Simulation summary

- (GaxY1−x)2O3 (x = 0.875) (space group C2/m), random substitutional alloy: r2SCAN mixing energy 50.7 meV/atom, interaction parameter 1.160 eV per shared site, density 5.76 g/cm³, volume above Vegard's law 1.9 %
- CdC10N2H8I2 (space group Cmmm), (010) surface, outermost layer H2I, subsurface 2 H: r2SCAN+rVV10 surface energy 0.12 J/m2
- zircon VScO4, vanadium antisite on the scandium site: HSE06 (remark: further charges may be stable) transition level above valence band (+2/+1) 1.04 eV, transition level below conduction band (+2/+1) 3.20 eV, transition level above valence band (+1/0) 1.89 eV, transition level below conduction band (+1/0) 2.35 eV
- Al4SiO8 (space group C2/m), neutral Vac(Si), Si-rich: r2SCAN unrelaxed formation energy 16.47 eV, change of net moment 2 μB
- Pt2TlSe3 (space group P-3m1), I(Se): r2SCAN with HSE06 band edges (remark: further charges may be stable) emission width at 300 K (hole capture at charge 0) 0.21 eV
- BaSn2O3 (space group C2/c), (010) surface, ending in 2 Sn over 2 O: r2SCAN empty surface states below conduction bottom 0.32 eV, tensile surface stress averaged over directions 0.1 N/m
- K2B12F12 (space group C2/c), (011) surface, outermost layer F (out of B2F), subsurface a half-occupied layer of F, F (out of 3 F), B, B, BF, F, 2 F (out of 3 F), a half-occupied layer of F, 2 B (out of B2F) and BF, from the bulk band edges: r2SCAN ionization energy 7.49 eV
- PtPu (space group Cmcm), (110) surface, outermost layer Pt, subsurface Pu: r2SCAN moment within spheres of topmost atoms (Pu) 5.00 μB